DFT results

AM05 gives Cd3HgSTe3 in R3m a theoretical band-gap energy of 0.00 eV.
HSE06 predicts that Zr2TiVAs2 in Immm has a theoretical band-gap energy of 0.00 eV.
HSE06 gives BaLaZnNbO6 in P1 a theoretical band-gap energy of 4.94 eV.
sX-LDA predicts that NiRhF6 in R-3 ((0001) in-plane biaxial strain of -2.4%) has a theoretical band-gap energy of 2.72 eV.
r²SCAN0 gives Ga2B2P3Sb in R3m a theoretical band-gap energy of 2.11 eV.
DD-RSH-CAM gives AlSeH in P1 a theoretical band-gap energy of 3.26 eV.
HSE06 predicts that Hf2ZrCN in R3m has a theoretical band-gap energy of 0.00 eV.
LDA (VWN) gives Nb3Te2 in I4/mmm ((001) in-plane biaxial strain of +1%) a theoretical band-gap energy of 0.00 eV.
HSE12 predicts that Sc2SSe2 in Immm (under 1 GPa) has a theoretical band-gap energy of 1.47 eV.
GW (G₀W₀@r²SCAN) gives gallium trichloride in P-1 (under 3 GPa) a theoretical band-gap energy of 6.47 eV.
HSE06 gives WMnNiAl in F-43m (applied [001]–[110] shear of +3%) a theoretical band-gap energy of 0.00 eV.
r²SCAN0+SOC predicts that Be4Se3O in P-43m has a theoretical band-gap energy of 3.46 eV.
r²SCAN+SOC predicts that TiVGe in I4/mmm has a theoretical band-gap energy of 0.00 eV.
r2SCAN gives V2B3 in Cmcm (+3% uniaxial strain along [100], other dimensions held) a theoretical band-gap energy of 0.00 eV.
HSE06 predicts that Ni6GeSi2 in P-62m (remark: doubtful: it relaxed to a cell whose proportions differ from the given one's by over 8%) has a theoretical band-gap energy of 0.00 eV.
HSE06+D3(BJ) gives iodine trifluoride in Cmc21 a theoretical band-gap energy of 3.62 eV.